At the ωB97X-D3(BJ) level, gaseous GaH2Ph⁺ (doublet, cation of: dihydrido(phenyl)gallium) shows a zero-point vibrational energy (ZPVE) of 2.784 eV.
According to DFT-r2SCAN, an In atom (bonded to 6 O; to 5 O without the defect; 2.55 Å from the defect) at interstitial H (charge -1; as a hydroxyl; nearest metals In at 2.5 Å, In at 2.8 Å, In at 2.8 Å, In at 3.1 Å and In at 3.4 Å) in amorphous In-Zn oxide (In:Zn = 2:1) (remark: such values missed their lab check, which had only other elements; a learned potential made the glass; metals trap two of the electrons, and in HSE06 such forms are almost never as stable as charge +1; includes a lasting rearrangement of the glass) has a ¹¹⁵In quadrupolar coupling constant C_Q of 114 MHz and an EFG tensor asymmetry of 0.48.
At the transition-state theory on ωB97M(2)//PBE0-D3(BJ) level, the gas-phase reaction Ti(NiPr2)(OMe)3 → TiH(OMe)3 + iPrN=CMe2 (remark: not checked against measurements) shows a log10 of the HPL rate constant k∞ in s⁻¹ at 200 °C of -7.0, a log10 of the HPL rate constant k∞ in s⁻¹ at 300 °C of -3.5 and a log10 of the HPL rate constant k∞ in s⁻¹ at 400 °C of -1.0.
According to PBE0-D3(BJ)/SMD//B3LYP-D4 with 12 explicit outer waters, the aqueous equilibrium C2H9N2⁺ ⇌ C2H8N2 + H⁺ (ligand, in any protonation state: ethylenediamine) (remark: the method's mean absolute error on like measurements is 1.6 log units; a structure keeps a stray imaginary mode) has an acidity constant pK_a at 25 °C of 9.2.
According to r²SCAN-D4//PBE0-D3(BJ), the gas-phase reaction SiH2(NMe2)2 + NH3 → SiH2(NH2)(NMe2) + HNMe2 (remark: not checked against measurements) has a heat of reaction at 298 K (ΔH, negative if exothermic) of 4.9 kJ mol⁻¹.
According to binary-encounter-Bethe (BEB) theory on Hartree-Fock orbitals with an ωB97M-V threshold, gaseous PMe2(SMe) (name: (methanethiolato)dimethylphosphine) (remark: not checked against measurements) has an electron-impact TICS at 70 eV of 16.2 Å², an electron-impact TICS at 100 eV of 15.4 Å², an electron-impact TICS at 200 eV of 11.8 Å², an electron-impact TICS at 500 eV of 6.70 Å² and an electron-impact TICS at 1000 eV of 4.01 Å².
At the B2GP-PLYP-D3(BJ)//ωB97X-D3(BJ) level, F atom loss from gaseous CF3CH2CHF2 to form CHF2CH2CF2 (parent molecule: 1,1,1,3,3-pentafluoropropane) (remark: not checked against measurements) shows a bond strength (BDE, 0 K) of 5.27 eV.
According to ωB97M-V//ωB97X-D3(BJ), gaseous PtF5 (name: platinum pentafluoride) (remark: not checked against measurements; far from the other functionals; probably too low, as the hole spreads too widely) has a vertical ionization potential of 13.45 eV.
According to HSEsol, a vacancy of In next to a vacancy of O in InGaZnO4 in P2/m (with its cations ordered, in its lowest form at each charge) (remark: not checked against measurements) has a V_rel (q = -1, EF = VBM) of 2.3 Å^3, a relaxation volume at charge -1, Fermi level at the bottom of the conduction band of -1.4 Å^3, a gradient of formation energy against tensile biaxial strain, (001) plane, charge -1, p-type limit (EF at VBM) of 12 meV/% and a first derivative of the defect formation energy with respect to tensile strain, [100] uniaxial stress, q = -1, Fermi level pinned at the top of the valence band of 41 meV/%.
According to PBE0-D3(BJ), the gas-phase reaction Ga(dmap) + H2O → Ga(OH) + Hdmap (dmap: 1-dimethylamino-2-propoxo) has a size of the imaginary frequency along the reaction coordinate at the transition state of 764 1/cm, an interatomic distance between oxygen and hydrogen in the transition state, for the bond that breaks of 1.198 angstrom, an interatomic distance between gallium and oxygen in the transition state, for the bond that breaks of 2.159 angstrom, a dTS(O-H), forming bond of 1.213 angstrom and a dTS(Ga-O), forming bond of 2.165 angstrom.
At the RPA@PBEsol//r²SCAN+rVV10 level, SiCl4 adsorbate on a hydroxylated Y2O3(111) surface (bixbyite structure) with a bridging OH coverage of 3.1 per nm² (associative (non-dissociative) adsorption at 0.52 nm⁻²) (remark: not checked against measurements; at best metastable, as a reacted form is lower in r2SCAN+rVV10) shows an adsorbate binding energy Eb (more negative = stronger binding) of -1.76 eV.
At the LAK on r²SCAN geometries level, a Zn atom (neighbours O at 1.93, 1.97, 2.03 and 2.08 Å; nearest metal Zn at 2.86 Å; 4.25 Å from the defect) at an O vacancy (charge +1; the missing O was bonded to 2 Ga and 1 Zn; nearest metals Ga at 1.6 Å, Ga at 1.9 Å, Zn at 2.2 Å, Zn at 3.0 Å and Zn at 3.4 Å) in amorphous Ga-Zn-O with Ga:Zn = 1:5 (remark: not checked against measurements; a learned potential made the glass; the structure isn't a minimum in HSE06; the isotropic part lacks core polarization; this form is never the stable one in HSE06) shows an isotropic HFCC of ⁶⁷Zn of 6.1 MHz, a ⁶⁷Zn hyperfine principal value (smallest in magnitude) of 5.5 MHz, a zinc-67 principal hyperfine parameter A of intermediate magnitude of 5.6 MHz and a largest-magnitude ⁶⁷Zn A-tensor principal component of 7.2 MHz.